Simulation summary

r²SCAN run on Ba3BiO6 (R-3) finished: magnitude of the O spin magnetic moment with spin-orbit coupling = 0.16 μ_B, total spin moment (SOC included) = 1.00 μB per formula unit
r2SCAN+U shifted to the HSE06 gap run on CuNi2TeO6 (P1) finished: threshold energy for direct absorption of 1 per micrometer = 2.99 eV, calculated energy difference ΔE (absorption onset minus band gap) = 0.05 eV, threshold energy for direct absorption of 10 per micrometer = 3.21 eV, coefficient of direct absorption for 589 nm light = 0.00 per μm, photovoltaic efficiency limit of a 0.5 μm film from direct optical transitions = 4.0 %